Relaxed structures from a DFT study of an O vacancy near the interface of SiO2 on the polar faces of 4H-SiC

They can include metastable forms and reference structures, such as a clean host or a free molecule. Learned potentials proposed many of the starting structures, and made any amorphous part.

A reaction's end (C91H11NO62Si120), relaxed in r2SCAN:
285
Lattice="11.0972 0 0 -0.4268 11.089 0 -0.8096 0.6209 25.9901" pbc="T T T"
C 4.044 4.656 0.525
C 0.835 5.313 0.548
C 3.168 7.641 0.614
C 7.954 1.044 0.741
C 4.921 1.645 0.661
C 6.155 6.863 0.73
C 8.271 9.027 0.725
C 10.845 0.102 0.799
C 1.857 2.357 0.834
C 7.011 3.895 0.786
C 0.178 8.283 0.828
C 5.298 9.822 0.793
C 2.31 10.573 0.781
C 9.981 3.024 0.866
C 9.157 6.072 0.873
Si 2.695 5.856 1.107
Si 3.63 2.914 1.26
Si 5.703 5.133 1.296
Si 4.875 8.084 1.344
Si 1.893 8.822 1.349
Si 7.028 10.322 1.28
Si 1.444 0.643 1.448
Si 6.588 2.181 1.352
Si 0.561 3.611 1.366
Si 8.702 4.316 1.426
Si 7.835 7.325 1.379
Si 9.973 9.49 1.407
Si 4.031 11.051 1.377
Si 9.611 1.343 1.537
Si -0.243 6.576 1.458
C 2.718 5.85 3.101
C 6.585 2.151 3.244
C 3.607 2.9 3.182
C 5.715 5.112 3.207
C 4.866 8.075 3.226
C 1.896 8.807 3.24
C 7.026 10.312 3.204
C 1.456 0.659 3.305
C 0.607 3.628 3.252
C 8.716 4.354 3.291
C -0.231 6.574 3.307
C 7.863 7.32 3.258
C 9.99 9.517 3.283
C 4.026 11.039 3.254
C 9.588 1.379 3.363
Si 2.327 4.137 3.82
Si 4.428 6.339 3.814
Si 6.163 0.43 3.872
Si 3.177 1.179 3.876
Si 0.199 1.904 3.929
Si 8.284 2.63 3.91
Si 5.3 3.391 3.853
Si 10.43 4.848 3.906
Si 7.418 5.596 3.873
Si 1.486 7.073 3.859
Si 9.569 7.801 3.907
Si 6.58 8.571 3.85
Si 3.597 9.308 3.875
Si 0.608 10.018 3.907
Si 8.715 10.744 3.923
C 2.333 4.128 5.736
C 4.439 6.343 5.727
C 6.58 8.566 5.749
C 6.162 0.417 5.766
C 3.177 1.173 5.774
C 0.193 1.903 5.803
C 8.287 2.63 5.787
C 5.305 3.38 5.754
C 10.433 4.85 5.782
C 7.431 5.597 5.762
C 1.484 7.075 5.757
C 9.575 7.806 5.787
C 3.598 9.305 5.769
C 0.612 10.026 5.795
C 8.716 10.751 5.799
Si 1.473 0.669 6.414
Si 9.571 1.396 6.399
Si 6.576 2.138 6.391
Si 3.604 2.895 6.394
Si 0.632 3.632 6.391
Si 8.717 4.362 6.386
Si 5.718 5.113 6.368
Si 2.753 5.845 6.388
Si -0.224 6.579 6.384
Si 7.854 7.327 6.378
Si 4.874 8.066 6.377
Si 1.9 8.797 6.403
Si 10.001 9.529 6.418
Si 7.006 10.277 6.411
Si 4.03 11.026 6.402
C 1.472 0.671 8.302
C 9.572 1.392 8.27
C 6.575 2.128 8.272
C 3.607 2.887 8.292
C 0.638 3.63 8.268
C 8.724 4.36 8.261
C 5.719 5.114 8.252
C 2.753 5.844 8.287
C -0.219 6.584 8.259
C 7.855 7.334 8.253
C 4.881 8.065 8.273
C 1.901 8.799 8.291
C 10.005 9.536 8.3
C 7.008 10.281 8.302
C 4.029 11.021 8.297
Si 6.986 3.86 8.849
Si 9.156 6.116 8.841
Si 7.869 0.919 8.929
Si 4.877 1.652 8.948
Si 1.904 2.402 8.932
Si 10.032 3.108 8.861
Si 4.028 4.61 8.924
Si 1.046 5.348 8.919
Si 6.157 6.833 8.901
Si 3.184 7.569 8.923
Si 0.193 8.302 8.916
Si 8.29 9.047 8.92
Si 5.302 9.785 8.934
Si 2.326 10.525 8.927
Si -0.67 11.267 8.923
C 10.044 3.095 10.72
C 6.98 3.85 10.7
C 9.157 6.121 10.69
C 7.874 0.923 10.84
C 1.904 2.409 10.836
C 4.036 4.609 10.828
C 1.046 5.344 10.825
C 6.162 6.832 10.799
C 3.191 7.574 10.825
C 0.19 8.297 10.806
C 8.292 9.045 10.813
C 5.306 9.786 10.839
C 2.324 10.526 10.816
C -0.672 11.275 10.815
C 4.879 1.649 10.874
Si 8.727 4.355 11.118
Si 1.469 0.676 11.424
Si 5.767 5.093 11.403
Si 2.763 5.85 11.446
Si -0.262 6.562 11.411
Si 7.877 7.3 11.408
Si 1.895 8.801 11.432
Si 10.01 9.543 11.415
Si 9.583 1.427 11.468
Si 6.602 2.166 11.464
Si 3.601 2.897 11.5
Si 0.597 3.62 11.458
Si 4.897 8.063 11.477
Si 7.018 10.279 11.456
Si 4.018 10.999 11.494
C 8.735 4.338 12.842
C 1.475 0.675 13.282
C 5.813 5.08 13.285
C 2.786 5.866 13.336
C -0.288 6.533 13.314
C 7.898 7.27 13.306
C 1.878 8.797 13.307
C 10.014 9.557 13.285
C 7.021 10.278 13.343
C 9.582 1.452 13.448
C 6.617 2.178 13.399
C 0.561 3.621 13.402
C 4.917 8.058 13.422
C 4.018 10.982 13.42
C 3.585 2.914 13.454
Si 7.635 5.437 13.819
Si 8.354 2.878 13.9
Si 10.196 4.79 13.864
Si 4.549 6.3 13.926
Si 1.423 7.068 13.897
Si 9.595 7.814 13.872
Si 0.616 10.042 13.903
Si 6.172 0.427 13.974
Si 3.159 1.146 13.98
Si 0.226 1.873 14.007
Si 5.342 3.413 13.975
Si 2.257 4.193 13.984
Si 6.66 8.527 13.985
Si 8.728 10.777 13.95
Si 3.554 9.217 14.053
C 8.72 4.404 15.167
H 1.272 7.137 15.344
O 9.537 7.949 15.505
O 6.092 0.423 15.59
O 2.95 1.026 15.615
O 5.484 3.628 15.611
O 2.034 4.5 15.576
O 4.767 6.17 15.56
O 6.988 8.566 15.62
O 0.668 10.206 15.55
O 8.733 10.522 15.585
O 0.428 1.657 15.671
O 3.323 8.95 15.675
Si 1.524 0.537 16.245
Si 8.486 9.012 16.157
H 8.704 4.444 16.253
Si 5.16 4.923 16.532
Si 2.372 5.146 17.012
H 10.391 1.726 17.087
O 2.408 6.759 17.102
Si 3.073 8.246 17.132
Si 6.24 0.728 17.152
O 7.451 1.772 17.36
O 3.841 4.601 17.415
O 4.891 1.432 17.718
O 6.257 5.29 17.655
O 8.755 8.971 17.728
O 4.538 8.163 17.803
O 1.193 11.473 17.848
O 10.015 1.499 17.95
O 6.091 10.386 17.871
O 1.356 4.459 18.058
O 2.097 9.099 18.105
Si 8.626 2.15 18.402
O 8.749 3.776 18.491
Si 5.575 9.057 18.649
O 8.942 6.492 18.703
Si 8.392 7.998 18.963
Si 1.478 10.316 18.979
Si 4.534 2.212 19.093
O 2.954 2.545 19.133
O 6.779 8.065 19.073
Si 5.871 5.046 19.253
O 5.429 3.501 19.383
Si 1.827 3.659 19.388
Si 8.703 5.074 19.462
H 4.857 5.968 19.745
O 0.09 9.986 19.737
O 8.216 1.496 19.829
O 0.511 2.967 20.027
O 4.847 9.568 19.983
O 7.232 5.192 20.123
O 2.511 10.682 20.196
O 4.952 1.193 20.268
O 9.048 8.588 20.308
O 2.44 4.799 20.385
O 9.816 4.873 20.613
Si 4.073 10.792 20.673
Si -1.003 9.673 20.887
Si -0.431 3.619 21.183
Si 8.733 1.206 21.328
O 9.273 10.986 21.368
O 1.061 6.796 21.561
O 9.656 2.493 21.748
Si 1.852 5.385 21.762
O 0.668 4.285 22.199
O -0.287 8.979 22.182
O 4.572 10.718 22.212
O 7.403 1.008 22.265
Si 0.356 7.626 22.759
O 3.009 5.621 22.855
Si 5.668 11.542 23.093
O -0.71 6.679 23.544
O 5.234 1.528 23.914
H 1.42 3.852 23.875
O 1.46 7.834 23.923
O 4.144 3.7 24.188
O 9.282 4.485 24.306
H 1.099 5.399 24.254
O 6.751 8.186 24.336
O 4.086 8.353 24.313
O 2.396 10.169 24.337
O 6.203 10.61 24.284
O 2.599 1.632 24.396
O 9.805 2.009 24.353
Si 3.529 5.161 24.411
O 4.994 6.008 24.351
O 8.739 10.341 24.37
O 0.008 11.226 24.36
N 1.657 4.601 24.523
Si 4.081 2.229 24.769
Si 2.571 8.628 24.773
Si 9.902 5.914 24.879
Si 5.355 7.491 24.853
Si 7.339 9.636 24.86
Si 1.5 11.349 24.934
Si 9.641 11.597 24.927
Si 8.887 3.114 25.123
O 7.499 2.145 25.335
H 1.353 4.35 25.445
O 8.601 6.734 25.423
H 6.225 4.511 25.681
H -0.663 8.857 25.722
H 4.473 10.461 25.69
H 0.937 2.781 25.756

A reaction's end (C91H11NO62Si120), relaxed in r2SCAN:
285
Lattice="11.0972 0 0 -0.4268 11.089 0 -0.8096 0.6209 25.9901" pbc="T T T"
C 4.042 4.636 0.484
C 0.854 5.313 0.507
C 3.181 7.642 0.603
C 7.967 1.044 0.73
C 4.936 1.642 0.667
C 6.163 6.86 0.712
C 8.281 9.027 0.716
C 10.849 0.105 0.787
C 1.876 2.396 0.759
C 9.999 3.025 0.85
C 7.025 3.892 0.779
C 0.188 8.285 0.814
C 5.31 9.82 0.795
C 2.323 10.576 0.775
C 9.169 6.063 0.866
Si 2.68 5.854 1.054
Si 3.62 2.903 1.236
Si 6.601 2.176 1.349
Si 0.59 3.62 1.327
Si 5.725 5.131 1.292
Si 4.882 8.084 1.339
Si 1.902 8.829 1.336
Si 7.04 10.322 1.276
Si 1.458 0.671 1.39
Si 8.722 4.311 1.421
Si -0.229 6.575 1.434
Si 7.853 7.322 1.368
Si 9.986 9.493 1.396
Si 4.039 11.047 1.375
Si 9.624 1.347 1.525
C 2.729 5.847 3.068
C 6.596 2.151 3.237
C 3.616 2.903 3.16
C 0.617 3.633 3.226
C 5.72 5.111 3.191
C 7.873 7.32 3.246
C 4.877 8.074 3.218
C 1.907 8.81 3.227
C 7.036 10.313 3.198
C 4.037 11.04 3.25
C 1.467 0.677 3.265
C 8.725 4.352 3.284
C -0.22 6.574 3.287
C 10 9.52 3.271
C 9.597 1.382 3.352
Si 5.307 3.387 3.839
Si 2.333 4.139 3.799
Si 4.431 6.339 3.798
Si 1.496 7.074 3.839
Si 6.59 8.572 3.841
Si 6.173 0.43 3.865
Si 3.184 1.184 3.858
Si 0.21 1.911 3.907
Si 8.295 2.63 3.903
Si 10.443 4.849 3.889
Si 7.43 5.595 3.861
Si 9.582 7.802 3.892
Si 3.605 9.309 3.865
Si 0.62 10.03 3.881
Si 8.726 10.747 3.913
C 5.312 3.381 5.741
C 2.34 4.131 5.72
C 7.437 5.598 5.75
C 4.446 6.343 5.713
C 1.494 7.076 5.74
C 6.588 8.567 5.739
C 6.17 0.419 5.757
C 3.184 1.177 5.759
C 0.201 1.907 5.786
C 8.294 2.631 5.779
C 10.441 4.851 5.768
C 9.585 7.807 5.773
C 3.606 9.306 5.759
C 0.621 10.033 5.775
C 8.724 10.753 5.789
Si 1.48 0.674 6.4
Si 9.58 1.398 6.388
Si 6.583 2.139 6.381
Si 3.61 2.898 6.381
Si 0.64 3.634 6.378
Si 8.726 4.363 6.374
Si 5.723 5.114 6.356
Si 2.759 5.846 6.376
Si -0.215 6.58 6.37
Si 7.863 7.329 6.366
Si 4.881 8.066 6.366
Si 1.907 8.8 6.388
Si 10.011 9.531 6.403
Si 7.014 10.279 6.401
Si 4.036 11.029 6.39
C 5.724 5.116 8.242
C -0.212 6.585 8.248
C 7.862 7.336 8.241
C 1.478 0.674 8.29
C 9.578 1.395 8.26
C 6.58 2.131 8.263
C 3.612 2.89 8.282
C 0.645 3.632 8.258
C 8.731 4.362 8.251
C 2.758 5.845 8.277
C 4.885 8.066 8.264
C 1.907 8.8 8.279
C 10.012 9.538 8.287
C 7.013 10.283 8.291
C 4.034 11.024 8.287
Si 6.992 3.863 8.838
Si 9.163 6.118 8.831
Si 7.874 0.921 8.918
Si 4.881 1.656 8.939
Si 1.909 2.405 8.924
Si 10.039 3.111 8.852
Si 4.032 4.612 8.917
Si 1.053 5.35 8.912
Si 6.163 6.835 8.89
Si 3.188 7.569 8.916
Si 0.198 8.304 8.905
Si 8.296 9.049 8.908
Si 5.307 9.787 8.924
Si 2.33 10.527 8.916
Si -0.664 11.27 8.911
C 10.05 3.099 10.714
C 6.985 3.853 10.689
C 9.162 6.124 10.68
C 7.879 0.925 10.828
C 1.907 2.412 10.831
C 4.037 4.612 10.826
C 1.052 5.346 10.823
C 6.166 6.833 10.788
C 3.193 7.571 10.823
C 0.194 8.298 10.795
C 8.295 9.049 10.804
C 5.309 9.787 10.829
C 2.327 10.528 10.806
C -0.668 11.278 10.803
C 4.88 1.654 10.867
Si 8.732 4.359 11.109
Si 1.472 0.679 11.415
Si 5.771 5.096 11.393
Si -0.257 6.564 11.403
Si 7.881 7.302 11.396
Si 1.897 8.802 11.423
Si 10.013 9.546 11.402
Si 7.019 10.283 11.448
Si 9.587 1.429 11.457
Si 6.606 2.168 11.45
Si 3.601 2.903 11.501
Si 0.603 3.624 11.458
Si 2.765 5.848 11.459
Si 4.902 8.063 11.468
Si 4.021 11.002 11.482
C 8.739 4.343 12.834
C 1.476 0.68 13.272
C 5.816 5.082 13.274
C -0.285 6.536 13.306
C 7.9 7.274 13.294
C 1.88 8.799 13.298
C 10.015 9.561 13.272
C 7.019 10.284 13.34
C 9.584 1.455 13.437
C 6.622 2.18 13.379
C 0.564 3.626 13.411
C 2.784 5.862 13.366
C 4.921 8.056 13.413
C 4.02 10.985 13.406
C 3.583 2.92 13.464
Si 7.636 5.441 13.809
Si 8.355 2.881 13.889
Si 10.196 4.795 13.861
Si 4.557 6.3 13.93
Si 1.42 7.076 13.904
Si 9.596 7.817 13.856
Si 0.617 10.046 13.89
Si 8.729 10.781 13.939
Si 6.168 0.438 13.97
Si 3.161 1.148 13.973
Si 0.224 1.875 14.001
Si 5.35 3.411 13.96
Si 2.247 4.193 14.036
Si 6.663 8.53 13.977
Si 3.56 9.221 14.032
C 8.719 4.407 15.16
H 1.252 7.156 15.35
O 9.541 7.951 15.487
O 0.666 10.21 15.535
O 6.051 0.484 15.587
O 2.95 1.028 15.607
O 5.523 3.61 15.593
O 4.808 6.157 15.56
O 6.993 8.57 15.612
O 8.737 10.528 15.573
O 0.422 1.658 15.665
O 1.986 4.468 15.65
O 3.344 8.957 15.652
Si 8.494 9.016 16.142
Si 1.522 0.54 16.23
H 8.7 4.446 16.247
Si 5.191 4.896 16.517
H 10.367 1.749 17.097
Si 2.411 5.129 17.072
O 2.493 6.735 17.05
Si 3.065 8.25 17.098
Si 6.214 0.773 17.153
O 7.421 1.827 17.352
O 3.878 4.535 17.39
O 6.268 5.263 17.659
O 8.788 8.965 17.706
O 4.867 1.44 17.781
O 4.491 8.248 17.843
O 6.107 10.418 17.829
O 1.202 11.475 17.832
O 9.991 1.531 17.961
O 1.976 9.038 17.998
O 1.494 4.629 18.301
Si 8.591 2.16 18.419
O 8.72 3.777 18.591
Si 5.605 9.097 18.629
O 8.945 6.482 18.726
Si 8.397 7.997 18.936
Si 1.466 10.267 18.914
O 6.783 8.053 18.984
Si 4.496 2.224 19.156
O 2.918 2.592 19.245
Si 5.834 5.051 19.248
O 5.414 3.504 19.432
Si 8.656 5.098 19.53
Si 1.837 3.732 19.615
H 4.784 5.966 19.683
O 0.083 10.004 19.705
O 8.154 1.429 19.8
O 5.006 9.622 20.018
O 0.422 3.114 20.107
O 7.167 5.253 20.144
O 2.589 10.551 20.056
O 4.878 1.207 20.347
O 9.021 8.614 20.279
O 9.706 4.924 20.743
Si 4.083 10.759 20.67
O 2.442 4.628 20.854
Si 10.09 9.677 20.858
H 1.199 1.104 21.014
Si 8.664 1.156 21.305
Si -0.564 3.646 21.297
O 9.266 10.986 21.35
O 9.519 2.477 21.739
O 1.087 6.687 21.727
N 1.611 1.054 21.936
H 2.483 1.569 21.881
O -0.291 8.948 22.116
O 7.341 0.929 22.235
Si 1.665 5.228 22.151
O 4.51 10.664 22.232
H 1.013 1.599 22.544
O 0.431 4.197 22.471
Si 0.33 7.641 22.797
Si 5.616 11.495 23.09
O 2.517 5.456 23.513
O -0.771 6.735 23.557
O 5.204 1.515 23.888
O 1.378 7.998 23.957
O 4.185 3.703 24.227
O 9.827 1.998 24.337
O 9.27 4.478 24.288
O 5.062 6.018 24.301
O 6.768 8.197 24.317
O 4.069 8.296 24.28
O 8.727 10.357 24.348
O 6.173 10.6 24.301
O 2.588 1.671 24.44
O 2.512 10.225 24.382
O 0.018 11.166 24.401
Si 3.691 5.165 24.603
Si 4.084 2.217 24.785
Si 5.378 7.516 24.838
Si 2.578 8.663 24.771
Si 9.926 5.894 24.863
Si 7.343 9.65 24.854
Si 1.522 11.354 24.925
Si 9.651 11.59 24.922
Si 8.906 3.107 25.104
O 7.51 2.141 25.322
O 8.606 6.697 25.422
H 1.014 3.007 25.652
H 6.269 4.495 25.675
H -0.647 8.863 25.708
H 4.479 10.464 25.694

A reaction's end (C91H11NO62Si120), relaxed in r2SCAN:
285
Lattice="11.0972 0 0 -0.4268 11.089 0 -0.8096 0.6209 25.9901" pbc="T T T"
C 4.029 4.653 0.524
C 4.912 1.634 0.654
C 1.87 2.392 0.743
C 6.132 6.868 0.71
C 3.142 7.635 0.66
C 8.25 9.04 0.709
C 10.813 0.144 0.761
C 7.902 1.021 0.792
C 9.929 3.058 0.753
C 6.996 3.895 0.801
C 9.2 6.051 0.802
C 0.152 8.317 0.824
C 5.273 9.819 0.788
C 2.285 10.571 0.751
C 1.034 5.437 0.873
Si 3.603 2.907 1.24
Si 0.569 3.648 1.23
Si 5.712 5.138 1.314
Si 2.767 5.889 1.29
Si 7.849 7.319 1.331
Si 4.854 8.095 1.346
Si 6.998 10.318 1.3
Si 1.43 0.684 1.378
Si 6.559 2.181 1.385
Si 8.706 4.325 1.4
Si 1.867 8.837 1.36
Si 9.956 9.528 1.383
Si 4.003 11.048 1.364
Si 9.594 1.386 1.5
Si -0.233 6.617 1.488
C 3.603 2.914 3.167
C 0.598 3.641 3.191
C 5.714 5.127 3.214
C 2.774 5.871 3.2
C 7.867 7.328 3.226
C 4.865 8.086 3.231
C 1.887 8.824 3.246
C 7.013 10.321 3.209
C 4.014 11.047 3.245
C 1.448 0.687 3.257
C 9.58 1.41 3.334
C 6.568 2.167 3.262
C 8.717 4.373 3.27
C -0.245 6.606 3.329
C 9.979 9.545 3.265
Si 2.314 4.14 3.816
Si 6.581 8.58 3.843
Si 6.149 0.441 3.873
Si 3.165 1.194 3.857
Si 0.195 1.935 3.895
Si 8.28 2.651 3.899
Si 5.288 3.405 3.859
Si 10.435 4.859 3.883
Si 7.428 5.609 3.862
Si 4.452 6.36 3.867
Si 1.485 7.092 3.878
Si 9.563 7.827 3.905
Si 3.591 9.321 3.876
Si 0.599 10.048 3.886
Si 8.71 10.772 3.905
C 2.327 4.137 5.735
C 6.582 8.578 5.744
C 6.156 0.43 5.764
C 3.172 1.187 5.762
C 0.19 1.92 5.782
C 8.284 2.648 5.779
C 5.298 3.398 5.758
C 10.434 4.862 5.77
C 7.433 5.611 5.756
C 4.453 6.36 5.759
C 1.483 7.092 5.767
C 9.569 7.828 5.785
C 3.597 9.317 5.771
C 0.608 10.047 5.781
C 8.712 10.773 5.786
Si 1.467 0.688 6.402
Si 9.571 1.414 6.388
Si 6.574 2.152 6.386
Si 3.598 2.908 6.392
Si 0.628 3.644 6.385
Si 8.72 4.376 6.379
Si 5.724 5.125 6.379
Si 2.753 5.857 6.391
Si -0.229 6.593 6.378
Si 7.854 7.342 6.376
Si 4.878 8.084 6.387
Si 1.896 8.816 6.401
Si 9.998 9.55 6.409
Si 7.005 10.292 6.403
Si 4.024 11.041 6.398
C 1.47 0.687 8.296
C 9.572 1.407 8.263
C 6.575 2.141 8.269
C 3.605 2.9 8.292
C 0.637 3.642 8.266
C 8.725 4.372 8.258
C 5.723 5.124 8.26
C 2.753 5.855 8.29
C -0.221 6.595 8.256
C 7.855 7.346 8.252
C 4.881 8.081 8.28
C 1.899 8.813 8.29
C 10.004 9.551 8.293
C 7.008 10.294 8.295
C 4.027 11.036 8.295
Si 9.156 6.127 8.839
Si 7.87 0.932 8.923
Si 4.876 1.667 8.946
Si 1.902 2.416 8.932
Si 10.034 3.121 8.86
Si 6.989 3.871 8.85
Si 4.028 4.622 8.927
Si 1.046 5.36 8.919
Si 6.158 6.845 8.902
Si 3.182 7.581 8.925
Si 0.191 8.315 8.911
Si 8.291 9.06 8.914
Si 5.303 9.8 8.932
Si 2.323 10.539 8.923
Si -0.67 11.282 8.917
C 10.048 3.106 10.723
C 6.984 3.859 10.702
C 9.159 6.13 10.688
C 7.877 0.934 10.836
C 1.905 2.421 10.84
C 4.036 4.621 10.834
C 1.049 5.354 10.83
C 6.163 6.841 10.799
C 3.19 7.581 10.831
C 0.19 8.307 10.803
C 8.294 9.056 10.808
C 5.307 9.797 10.836
C 2.322 10.537 10.812
C -0.671 11.287 10.811
C 4.878 1.663 10.875
Si 8.73 4.365 11.118
Si 1.469 0.687 11.423
Si 5.769 5.103 11.402
Si -0.26 6.572 11.409
Si 7.88 7.31 11.402
Si 1.894 8.812 11.43
Si 10.011 9.554 11.41
Si 9.585 1.437 11.467
Si 6.604 2.174 11.463
Si 3.6 2.911 11.507
Si 0.601 3.632 11.467
Si 2.763 5.857 11.462
Si 4.899 8.073 11.474
Si 7.02 10.289 11.45
Si 4.018 11.011 11.485
C 8.74 4.346 12.843
C 1.476 0.686 13.282
C 5.817 5.087 13.283
C -0.284 6.542 13.311
C 7.902 7.279 13.299
C 1.88 8.806 13.307
C 10.017 9.567 13.282
C 7.025 10.284 13.338
C 6.62 2.182 13.4
C 0.567 3.634 13.423
C 2.787 5.87 13.367
C 4.921 8.065 13.416
C 4.018 10.99 13.405
C 9.585 1.461 13.451
C 3.586 2.927 13.468
Si 7.638 5.447 13.815
Si 8.356 2.887 13.902
Si 10.197 4.802 13.869
Si 4.558 6.309 13.932
Si 1.422 7.081 13.908
Si 9.598 7.822 13.862
Si 0.619 10.053 13.901
Si 8.73 10.784 13.949
Si 6.17 0.427 13.964
Si 3.164 1.155 13.975
Si 0.227 1.883 14.012
Si 5.349 3.419 13.975
Si 2.256 4.202 14.036
Si 6.664 8.534 13.978
Si 3.561 9.228 14.04
C 8.719 4.417 15.167
H 1.258 7.155 15.354
O 9.544 7.95 15.494
O 0.676 10.216 15.55
O 6.056 0.384 15.578
O 2.963 1.034 15.61
O 5.511 3.631 15.61
O 4.809 6.18 15.563
O 6.992 8.564 15.613
O 8.734 10.521 15.584
O 0.435 1.666 15.676
O 2.03 4.483 15.652
O 3.346 8.966 15.664
Si 8.491 9.008 16.148
Si 1.538 0.548 16.238
H 8.7 4.457 16.253
Si 5.209 4.931 16.529
Si 6.249 0.691 17.133
H 10.418 1.696 17.11
Si 2.427 5.155 17.073
O 2.453 6.767 17.08
Si 3.103 8.255 17.114
O 7.463 1.744 17.278
O 3.905 4.607 17.427
O 4.914 1.383 17.746
O 6.31 5.289 17.653
O 8.766 8.937 17.716
O 4.564 8.16 17.791
O 1.223 11.497 17.841
O 6.135 10.36 17.86
O 10.013 1.445 17.954
O 2.116 9.106 18.077
O 1.507 4.584 18.27
Si 8.608 2.091 18.362
O 8.739 3.713 18.483
Si 5.611 9.036 18.641
O 8.972 6.428 18.654
Si 8.416 7.933 18.929
Si 1.49 10.318 18.949
Si 4.608 2.182 19.122
O 6.804 8.027 19.064
O 3.053 2.592 19.201
Si 5.931 5.009 19.246
O 5.555 3.445 19.363
Si 8.74 5.021 19.439
Si 1.933 3.681 19.554
O 0.088 9.984 19.674
O 8.138 1.391 19.75
H 4.882 5.887 19.754
O 0.585 2.907 20.019
O 4.876 9.549 19.972
O 7.282 5.185 20.126
O 2.521 10.668 20.171
O 4.988 1.156 20.303
O 9.109 8.482 20.269
O 9.865 4.782 20.574
Si 4.073 10.753 20.667
O 2.484 4.659 20.765
Si -0.988 9.62 20.823
Si -0.446 3.476 21.131
Si 8.668 1.094 21.244
O 9.215 10.886 21.29
O 9.603 2.373 21.635
O 0.982 6.603 21.763
Si 1.69 5.178 22.083
O -0.217 8.967 22.099
O 7.359 0.909 22.201
O 4.52 10.644 22.22
O 0.548 4.023 22.302
Si 0.116 7.543 22.767
O 9.816 6.77 23.134
Si 5.619 11.514 23.054
O 2.505 5.422 23.474
O 5.215 1.578 23.789
H -0.306 3.926 24.007
O 8.316 4.413 24.052
O 1.063 7.735 24.099
O 9.566 2.056 24.294
O 4.11 3.693 24.262
Si 9.368 5.683 24.267
O 5.035 6.006 24.303
O 3.869 8.184 24.294
O 6.663 8.225 24.322
O 2.181 10.024 24.296
O 8.687 10.386 24.345
O 6.135 10.635 24.296
O -0.058 11.393 24.318
O 2.66 1.524 24.352
H 0.572 5.149 24.549
N -0.34 4.727 24.625
Si 3.657 5.168 24.618
Si 4.089 2.185 24.757
Si 5.272 7.523 24.838
Si 2.349 8.499 24.79
Si 9.987 0.594 24.888
Si 7.295 9.674 24.851
Si 1.443 11.315 24.896
Si 8.565 3.117 25.042
O 7.282 2.1 25.374
O 8.716 6.696 25.367
H 1.047 2.951 25.64
H 6.209 4.504 25.697
H -0.686 8.864 25.721
H 4.44 10.443 25.684
H 0.218 6.315 25.812
